Calculated properties

An O atom (neighbours Zn at 1.91 Å (which has 4 O), Ga at 1.94 Å (5 O), Ga at 1.97 Å (5 O), Zn at 2.25 Å (5 O)) in a-InGaZnO (In:Ga:Zn = 2:1:2) (sample 6, generated by quenching, no defect introduced, smeared by 1 eV, energy axis anchored to the peak position measured for ZnO) was studied in LAK with a full core hole on r²SCAN geometries (remark: not checked against measurements; a learned potential made the glass), where its O K-edge σ_abs at peak 1 of 3 equals 1.14 Mb, its peak absorption cross section at the oxygen K edge (2nd peak out of 3) equals 0.85 Mb and its maximum cross-section of the 3rd of 3 peaks in the O K-edge absorption spectrum equals 0.34 Mb.
Within r²SCAN with half a core hole, an O atom (neighbours Zn at 1.85 Å (which has 3 O), Zn at 1.94 Å (4 O), Zn at 1.99 Å (5 O), Zn at 2.48 Å (5 O)) in Ga-Zn-O in the amorphous phase (Ga:Zn at. ratio 1:2) (sample 4, generated by quenching, no defect introduced, smeared by 1 eV, energy axis anchored to the peak position measured for ZnO) (remark: not checked against measurements; a learned potential made the glass) is found to have an O K-edge σ_abs at peak 1 of 3 of 1.15 Mb, a peak absorption cross section at the oxygen K edge (2nd peak out of 3) of 0.55 Mb and a maximum cross-section of the 3rd of 3 peaks in the O K-edge absorption spectrum of 0.82 Mb.
An O atom (neighbours Ga at 1.89 Å (which has 4 O), In at 2.06 Å (4 O), In at 2.22 Å (6 O)) in amorphous InGaZnO4 with a low mass density of 5.24 g cm⁻³ (sample 1, generated by quenching, no defect introduced, smeared by 1 eV, energy axis anchored to the peak position measured for ZnO) was studied in r²SCAN with half a core hole (remark: not checked against measurements; a learned potential made the glass), where its O K-edge σ_abs at peak 1 of 3 equals 1.16 Mb, its peak absorption cross section at the oxygen K edge (2nd peak out of 3) equals 0.77 Mb and its maximum cross-section of the 3rd of 3 peaks in the O K-edge absorption spectrum equals 0.88 Mb.
An O atom (of a hydroxyl; neighbours Ga at 1.88 Å (which has 4 O), In at 2.15 Å (6 O); H at 0.988 Å; 0.99 Å from the defect) at interstitial H (charge +1; as a hydroxyl; nearest metals Ga at 2.4 Å, In at 2.5 Å, Ga at 2.5 Å, Ga at 2.8 Å and Ga at 3.0 Å) in a-InGaZnO (In:Ga:Zn = 2:3:1) (broadening = 1 eV, energy calibrated to expt. ZnO peak) was studied in r²SCAN with a full core hole (remark: not checked against measurements; a learned potential made the glass; includes a lasting rearrangement of the glass), where its O K-edge σ_abs at peak 1 of 2 equals 0.90 Mb and its peak absorption cross section at the oxygen K edge (2nd peak out of 2) equals 1.29 Mb.
Within r²SCAN with a full core hole, an O atom (neighbours Zn at 1.96 Å (which has 4 O), Zn at 1.98 Å (4 O), In at 2.09 Å (5 O), In at 2.28 Å (6 O)) in In-Zn-O in the amorphous phase (In:Zn at. ratio 1:1) (sample 7, generated by quenching, no defect introduced, smeared by 1 eV, energy axis anchored to the peak position measured for ZnO) (remark: not checked against measurements; a learned potential made the glass) is found to have an O K-edge σ_abs at peak 1 of 2 of 0.87 Mb and a peak absorption cross section at the oxygen K edge (2nd peak out of 2) of 0.98 Mb.
An O atom (of a hydroxyl; neighbours Ga at 1.88 Å (which has 4 O), Ga at 1.88 Å (4 O); H at 1.015 Å; 1.01 Å from the defect) at interstitial H (charge +1; as a hydroxyl; nearest metals Ga at 2.4 Å, Ga at 2.6 Å, Zn at 2.6 Å, Ga at 2.6 Å and Zn at 3.2 Å) in Ga-Zn-O in the amorphous phase (Ga:Zn at. ratio 2:1) (broadening = 1 eV, energy calibrated to expt. ZnO peak) was studied in r²SCAN with half a core hole (remark: not checked against measurements; a learned potential made the glass), where its O K-edge σ_abs at peak 1 of 2 equals 1.12 Mb and its peak absorption cross section at the oxygen K edge (2nd peak out of 2) equals 1.58 Mb.
An O atom (neighbours Ga at 1.91 Å (which has 4 O), Ga at 1.94 Å (5 O), Zn at 2.01 Å (4 O)) in amorphous In-Ga-Zn oxide (In:Ga:Zn = 1:3:2) (defect-free, quenched sample 8, 1 eV broadening, energy scale calibrated to ZnO's measured peak) was studied in r²SCAN with a full core hole (remark: not checked against measurements; a learned potential made the glass), where its O K-edge σ_abs at peak 1 of 4 equals 1.12 Mb, its peak absorption cross section at the oxygen K edge (2nd peak out of 4) equals 0.87 Mb, its maximum cross-section of the 3rd of 4 peaks in the O K-edge absorption spectrum equals 0.69 Mb and its σ_peak (O K-edge, peak 4 of 4) equals 0.33 Mb.
An O atom (neighbours Ga at 1.78 Å (which has 4 O), Ga at 1.79 Å (4 O)) in In-Ga-O in the amorphous phase (In:Ga at. ratio 1:5) (sample 6, generated by quenching, no defect introduced, smeared by 1 eV, energy axis anchored to the peak position measured for ZnO) was studied in r²SCAN with a full core hole (remark: not checked against measurements; a learned potential made the glass), where its O K-edge σ_abs at peak 1 of 4 equals 0.87 Mb, its peak absorption cross section at the oxygen K edge (2nd peak out of 4) equals 0.90 Mb, its maximum cross-section of the 3rd of 4 peaks in the O K-edge absorption spectrum equals 0.83 Mb and its σ_peak (O K-edge, peak 4 of 4) equals 0.46 Mb.
Within LAK with a full core hole on r²SCAN geometries, an O atom (neighbours Ga at 1.89 Å (which has 5 O), In at 2.14 Å (6 O), In at 2.21 Å (6 O), In at 2.37 Å (5 O)) in a-InGaZnO (In:Ga:Zn = 3:1:2) (sample 7, generated by quenching, no defect introduced, smeared by 1 eV, energy axis anchored to the peak position measured for ZnO) (remark: not checked against measurements; a learned potential made the glass) is found to have an O K-edge σ_abs at peak 1 of 2 of 0.98 Mb and a peak absorption cross section at the oxygen K edge (2nd peak out of 2) of 0.81 Mb.
Within LAK with a full core hole on r²SCAN geometries, an O atom (neighbours Zn at 1.96 Å (which has 4 O), Zn at 2.00 Å (5 O), In at 2.14 Å (4 O), In at 2.42 Å (6 O)) in In-Zn-O in the amorphous phase (In:Zn at. ratio 2:1) (sample 7, generated by quenching, no defect introduced, smeared by 1 eV, energy axis anchored to the peak position measured for ZnO) (remark: not checked against measurements; a learned potential made the glass) is found to have an O K-edge σ_abs at peak 1 of 3 of 0.92 Mb, a peak absorption cross section at the oxygen K edge (2nd peak out of 3) of 0.67 Mb and a maximum cross-section of the 3rd of 3 peaks in the O K-edge absorption spectrum of 0.57 Mb.
Within r²SCAN with half a core hole, an O atom (neighbours Ga at 1.86 Å (which has 4 O), Ga at 1.93 Å (4 O), Ga at 2.00 Å (5 O)) in In-Ga-O in the amorphous phase (In:Ga at. ratio 1:2) (sample 6, generated by quenching, no defect introduced, smeared by 1 eV, energy axis anchored to the peak position measured for ZnO) (remark: not checked against measurements; a learned potential made the glass) is found to have an O K-edge σ_abs at peak 1 of 3 of 1.41 Mb, a peak absorption cross section at the oxygen K edge (2nd peak out of 3) of 1.14 Mb and a maximum cross-section of the 3rd of 3 peaks in the O K-edge absorption spectrum of 0.61 Mb.
An O atom (neighbours In at 2.07 Å (which has 4 O), In at 2.11 Å (5 O), In at 2.14 Å (5 O); 2.1 Å from the defect) at an O vacancy (charge +2; the missing O was bonded to 4 In; nearest metals In at 2.2 Å, In at 2.6 Å, In at 2.7 Å, In at 2.8 Å and In at 3.6 Å) in amorphous-phase In2O3 (broadening = 1 eV, energy calibrated to expt. ZnO peak) was studied in LAK with a full core hole on r²SCAN geometries (remark: not checked against measurements; a learned potential made the glass; includes a lasting rearrangement of the glass), where its O K-edge σ_abs at peak 1 of 3 equals 1.29 Mb, its peak absorption cross section at the oxygen K edge (2nd peak out of 3) equals 0.55 Mb and its maximum cross-section of the 3rd of 3 peaks in the O K-edge absorption spectrum equals 0.32 Mb.
An O atom (neighbours Ga at 1.85 Å (which has 5 O), Ga at 1.87 Å (4 O), Ga at 2.06 Å (5 O)) in Ga-Zn-O in the amorphous phase (Ga:Zn at. ratio 5:1) (sample 4, generated by quenching, no defect introduced, smeared by 1 eV, energy axis anchored to the peak position measured for ZnO) was studied in LAK with a full core hole on r²SCAN geometries (remark: not checked against measurements; a learned potential made the glass), where its O K-edge σ_abs at peak 1 of 3 equals 1.13 Mb, its peak absorption cross section at the oxygen K edge (2nd peak out of 3) equals 0.77 Mb and its maximum cross-section of the 3rd of 3 peaks in the O K-edge absorption spectrum equals 0.51 Mb.
An O atom (neighbours Zn at 1.99 Å (which has 4 O), Zn at 2.01 Å (4 O), Zn at 2.05 Å (4 O), In at 2.17 Å (5 O); 2.59 Å from the defect) at an O vacancy (charge +2; the missing O was bonded to 1 In and 3 Zn; nearest metals Zn at 1.9 Å, Zn at 2.3 Å, In at 2.3 Å, Zn at 2.6 Å and Zn at 2.9 Å) in amorphous In-Zn oxide (In:Zn = 1:2) (1 eV broadening, energy scale calibrated to ZnO's measured peak) was studied in r²SCAN with half a core hole (remark: not checked against measurements; a learned potential made the glass), where its O K-edge σ_abs at peak 1 of 2 equals 1.36 Mb and its peak absorption cross section at the oxygen K edge (2nd peak out of 2) equals 0.47 Mb.
An O atom (neighbours Zn at 2.03 Å (which has 5 O), In at 2.20 Å (5 O), In at 2.23 Å (5 O), In at 2.32 Å (6 O)) in amorphous In-Zn oxide (In:Zn = 5:1) (defect-free, quenched sample 4, 1 eV broadening, energy scale calibrated to ZnO's measured peak) was studied in LAK with a full core hole on r²SCAN geometries (remark: not checked against measurements; a learned potential made the glass), where its O K-edge σ_abs at peak 1 of 4 equals 0.91 Mb, its peak absorption cross section at the oxygen K edge (2nd peak out of 4) equals 0.68 Mb, its maximum cross-section of the 3rd of 4 peaks in the O K-edge absorption spectrum equals 0.75 Mb and its σ_peak (O K-edge, peak 4 of 4) equals 0.41 Mb.
Within r²SCAN with a full core hole, an O atom (neighbours Ga at 1.81 Å (which has 4 O), In at 2.11 Å (5 O), In at 2.13 Å (5 O)) in a-InGaZnO (In:Ga:Zn = 2:1:1) (sample 5, generated by quenching, no defect introduced, smeared by 1 eV, energy axis anchored to the peak position measured for ZnO) (remark: not checked against measurements; a learned potential made the glass) is found to have an O K-edge σ_abs at peak 1 of 4 of 0.88 Mb, a peak absorption cross section at the oxygen K edge (2nd peak out of 4) of 1.02 Mb, a maximum cross-section of the 3rd of 4 peaks in the O K-edge absorption spectrum of 0.98 Mb and a σ_peak (O K-edge, peak 4 of 4) of 0.36 Mb.
An O atom (neighbours Zn at 1.99 Å (which has 3 O), Zn at 2.06 Å (4 O), In at 2.12 Å (5 O), In at 2.19 Å (6 O); 2.0 Å from the defect) at an O vacancy (charge 0; the missing O was bonded to 3 In and 1 Zn; nearest metals In at 1.8 Å, In at 2.0 Å, Zn at 2.5 Å, In at 2.7 Å and In at 3.5 Å) in amorphous In-Zn oxide (In:Zn = 1:3) (1 eV broadening, energy scale calibrated to ZnO's measured peak) was studied in r²SCAN with a full core hole (remark: not checked against measurements; a learned potential made the glass; it may ionize in a larger cell), where its O K-edge σ_abs at peak 1 of 3 equals 1.29 Mb, its peak absorption cross section at the oxygen K edge (2nd peak out of 3) equals 0.64 Mb and its maximum cross-section of the 3rd of 3 peaks in the O K-edge absorption spectrum equals 0.51 Mb.
Within LAK with a full core hole on r²SCAN geometries, an O atom (neighbours Ga at 1.95 Å (which has 5 O), In at 2.14 Å (5 O), In at 2.16 Å (6 O), In at 2.20 Å (6 O)) in a-InGaZnO (In:Ga:Zn = 4:1:1) (sample 5, generated by quenching, no defect introduced, smeared by 1 eV, energy axis anchored to the peak position measured for ZnO) (remark: not checked against measurements; a learned potential made the glass) is found to have an O K-edge σ_abs at peak 1 of 2 of 1.01 Mb and a peak absorption cross section at the oxygen K edge (2nd peak out of 2) of 0.89 Mb.
Within r²SCAN with a full core hole, an O atom (neighbours Ga at 1.86 Å (which has 5 O), Ga at 2.05 Å (5 O), In at 2.13 Å (5 O); 1.92 Å from the defect) at an O vacancy (charge +2; the missing O was bonded to 3 Ga; nearest metals Ga at 1.8 Å, Ga at 2.1 Å, Ga at 2.3 Å, In at 2.8 Å and Ga at 3.3 Å) in a-InGaZnO (In:Ga:Zn = 1:4:1) (broadening = 1 eV, energy calibrated to expt. ZnO peak) (remark: not checked against measurements; a learned potential made the glass; includes a lasting rearrangement of the glass) is found to have an O K-edge σ_abs at peak 1 of 3 of 1.05 Mb, a peak absorption cross section at the oxygen K edge (2nd peak out of 3) of 0.66 Mb and a maximum cross-section of the 3rd of 3 peaks in the O K-edge absorption spectrum of 0.43 Mb.
An O atom (of a hydroxyl; neighbours Zn at 1.93 Å (which has 4 O), Zn at 1.94 Å (4 O); H at 0.983 Å; 0.98 Å from the defect) at interstitial H (charge +1; as a hydroxyl; nearest metals Zn at 2.4 Å, Ga at 2.5 Å, Zn at 2.5 Å, In at 2.9 Å and In at 3.1 Å) in a-InGaZnO (In:Ga:Zn = 3:2:1) (broadening = 1 eV, energy calibrated to expt. ZnO peak) was studied in r²SCAN with a full core hole (remark: not checked against measurements; a learned potential made the glass), where its O K-edge σ_abs at peak 1 of 3 equals 1.28 Mb, its peak absorption cross section at the oxygen K edge (2nd peak out of 3) equals 0.78 Mb and its maximum cross-section of the 3rd of 3 peaks in the O K-edge absorption spectrum equals 0.51 Mb.
Within r²SCAN with a full core hole, an O atom (neighbours Ga at 1.85 Å (which has 4 O), Ga at 1.91 Å (4 O), Zn at 2.11 Å (4 O); 1.55 Å from the defect) at an O vacancy (charge +2; the missing O was bonded to 2 Ga and 2 Zn; nearest metals Ga at 1.8 Å, Ga at 2.0 Å, Zn at 2.1 Å, Zn at 2.6 Å and Zn at 3.4 Å) in amorphous Ga-Zn oxide (Ga:Zn = 1:1) (1 eV broadening, energy scale calibrated to ZnO's measured peak) (remark: not checked against measurements; a learned potential made the glass) is found to have an O K-edge σ_abs at peak 1 of 3 of 1.36 Mb, a peak absorption cross section at the oxygen K edge (2nd peak out of 3) of 0.53 Mb and a maximum cross-section of the 3rd of 3 peaks in the O K-edge absorption spectrum of 0.36 Mb.
An O atom (of a hydroxyl; neighbours Zn at 1.98 Å (which has 5 O), Zn at 2.05 Å (4 O), In at 2.33 Å (6 O); H at 1.002 Å; 1.0 Å from the defect) at interstitial H (charge +1; as a hydroxyl; nearest metals Zn at 2.2 Å, Zn at 2.4 Å, Zn at 2.5 Å, Ga at 2.5 Å and In at 2.7 Å) in a-InGaZnO (In:Ga:Zn = 1:1:2) (broadening = 1 eV, energy calibrated to expt. ZnO peak) was studied in r²SCAN with half a core hole (remark: not checked against measurements; a learned potential made the glass), where its O K-edge σ_abs at peak 1 of 2 equals 1.00 Mb and its peak absorption cross section at the oxygen K edge (2nd peak out of 2) equals 1.24 Mb.
An O atom (neighbours Ga at 1.86 Å (which has 4 O), In at 2.25 Å (5 O), In at 2.35 Å (6 O), In at 2.41 Å (6 O); 2.4 Å from the defect) at an O vacancy (charge 0; the missing O was bonded to 1 In and 2 Ga; nearest metals Ga at 1.7 Å, Ga at 2.0 Å, In at 2.4 Å, In at 2.9 Å and Ga at 3.7 Å) in In-Ga-O in the amorphous phase (In:Ga at. ratio 2:1) (broadening = 1 eV, energy calibrated to expt. ZnO peak) was studied in LAK with a full core hole on r²SCAN geometries (remark: not checked against measurements; a learned potential made the glass; it may ionize in a larger cell), where its O K-edge σ_abs at peak 1 of 3 equals 1.32 Mb, its peak absorption cross section at the oxygen K edge (2nd peak out of 3) equals 0.69 Mb and its maximum cross-section of the 3rd of 3 peaks in the O K-edge absorption spectrum equals 0.45 Mb.
An O atom (neighbours Ga at 1.86 Å (which has 4 O), Zn at 2.02 Å (4 O), Zn at 2.04 Å (4 O), In at 2.20 Å (5 O)) in amorphous In-Ga-Zn oxide (In:Ga:Zn = 2:1:3) (defect-free, quenched sample 2, 1 eV broadening, energy scale calibrated to ZnO's measured peak) was studied in r²SCAN with a full core hole (remark: not checked against measurements; a learned potential made the glass), where its O K-edge σ_abs at peak 1 of 3 equals 1.13 Mb, its peak absorption cross section at the oxygen K edge (2nd peak out of 3) equals 1.24 Mb and its maximum cross-section of the 3rd of 3 peaks in the O K-edge absorption spectrum equals 0.33 Mb.